otherwise H-saturated Si(110) surface, band of the Si-Si stretch of SiH3 bonded to Si (mixed with the Ge-Si stretch of SiH2 bonded to Ge and Si; one mode per cell) at the reacting site after the step Si2H6(g) → Si2H5* + H* (at two bonded surface atoms (bare Si and bare Ge)), computational cell 1.3 nm² in area by rev-vdW-DF2 (remark: not checked against measurements; the product may have lower forms) -> IIR per cell (E ⊥ surface) 0.9 km/mol
interstitial N at the Σ5 (310)[001] symmetric tilt grain boundary in θ-CuAl2, with 1.1 solute atoms per square nanometre by DFT-PBEsol (remark: not checked against measurements; may include another fault beside the boundary) -> energy of segregation from the same kind of site in bulk CuAl2 to the most stable site (negative if bound) -0.16 eV
beta-Ga2O3 (C2/m), Ti on Ga's site, charge 0, spin 1/2, on the Ga site with 6 O at a mean 2.00 Å, about Cs symmetry, nucleus: Ga with 6 O at 1.93 to 2.07 Å, 3.07 Å from the atom with the most spin, mean of 2 alike by PBEsol on HSE06 geometries (remark: the isotropic part lacks core polarization) -> A_iso(⁶⁹Ga) 305 MHz, dipolar hyperfine coupling T(⁶⁹Ga) (A∥ = A_iso + 2T) 1.05 MHz
reaction AlCpI* → AlI* + (Cp)* on Al-terminated D023-ZrAl3(110) by r2SCAN+rVV10//rev-vdW-DF2 (remark: this method puts whole depositions too far uphill) -> surface reaction energy ΔE, each adsorbate in its own cell 0.19 eV
p(2×2) buckled-dimer reconstruction of clean Ge(100), band of the C-H stretch of CH3 bonded to N (the higher in wavenumber of 2 such; 2 modes per cell) at the reacting site after the step SiMe3(NMe2) → SiMe3* + NMe2*, computational cell 1.3 nm² in area by r2SCAN+rVV10 (remark: the product may have lower forms) -> harmonic vibrational frequency of the band's lowest mode 2993 1/cm, highest harmonic normal-mode frequency within the band 3003 1/cm
amorphous In2O3, O atom (bonded to 4 In; 3.64 Å from the defect) at an O vacancy (charge +2; the missing O was bonded to 4 In; nearest metals In at 2.1 Å, In at 2.1 Å, In at 2.6 Å, In at 3.0 Å and In at 3.5 Å) by DFT-r2SCAN (remark: such values missed their lab check; a learned potential made the glass) -> electric quadrupole coupling constant C_Q of the O-17 nucleus 5.06 MHz, electric field gradient asymmetry parameter 0.36
tetragonal tungsten disilicide (I4/mmm), K_Si by DFT-r2SCAN -> QTAIM atomic charge q(K) 0.44 e, μ(K) 0 μB, defect relaxation volume 12.8 Å³, nearest K–W separation 2.47 Å, nearest K–Si separation 2.69 Å
amorphous In-Ga-Zn oxide (In:Ga:Zn = 4:1:1), O vacancy (charge +1; the missing O was bonded to 2 In, 1 Ga and 1 Zn; nearest metals Zn at 1.9 Å, Ga at 2.0 Å, In at 2.5 Å, In at 2.7 Å and Ga at 3.2 Å) by DFT-HSE06 (remark: not checked against measurements; a learned potential made the glass; the structure isn't a minimum in HSE06) -> energy above the average of the two neighbouring charge states (positive values indicate a form that is never stable) 1.63 eV